First-principles data

r²SCAN predicts that hexagonal BaCaAs₂ (P-6m2) has a cell volume per atom of 31.6 Å³ per atom.
r2SCAN+D3(BJ) predicts that monoclinic Ba₂AgB₂S₆ (C2/m) has an electronic DOS in a window of about ±0.4 eV centered on the Fermi energy of 0.131 states/eV per atom.
r2SCAN+SOC gives the (111) surface of RaF2 (Fm-3m) (11.0 Å film) an E_vac − E_VBM of 7.17 eV.
AM05 gives tetragonal Ca₃Ag₂Ga (P4/mmm) an electronic DOS in a window of about ±0.4 eV centered on the Fermi energy of 0.593 states/eV per atom.
HSE12s predicts that Ir substituting for Cu in L12 PdCu3 (Pm-3m) (1 in 24) has an electronic DOS in a window of about ±0.4 eV centered on the Fermi energy of 0.272 states/eV per atom.
AM05 predicts that Ti2Al (P-62m) has an electronic DOS in a window of about ±0.4 eV centered on the Fermi energy of 0.864 states/eV per atom.
SevenNet-0 (machine-learned potential) predicts that orthorhombic Cu₂CdSiO₄ (Pmn2₁) has a cell volume per atom of 12.4 Å³ per atom.
r2SCAN+SOC predicts that the point defect Hf(Ca) in tetragonal CaLa₅ (P4/mmm) (1 in 4) has an electronic DOS in a window of about ±0.4 eV centered on the Fermi energy of 1.406 states/eV per atom.
r²SCAN predicts that tetragonal In₄GaP₅ (I-4) has a cell volume per atom of 24.5 Å³ per atom.
vdW-DF2 gives Ra2ZnBi2 (C2/c) a theoretical largest energy gap near the Fermi level of 0.260 eV and a theoretical E_LUMO − E_HOMO of 0.260 eV.
GGA-PBEsol predicts that the cubic RhCoAl₂(110) surface (Fm-3m) (4.1 Å film) has a surface energy γ of 2.33 J m-2.
PET-OMat-S (machine-learned potential) predicts that the point defect Ti(W) in tetragonal Ta₃W (P4/mmm) (1 in 8) has a substitution energy E_sub of 0.20 eV.